DFT results

S substituting for Si at the (211) twin boundary in C11b WSi2, one solute atom per 0.85 nm² / DFT-r2SCAN (remark: not checked against measurements) / as-cleaved fracture-surface segregation energy relative to substitutional solute in bulk WSi2 (negative = attractive): -3.13 eV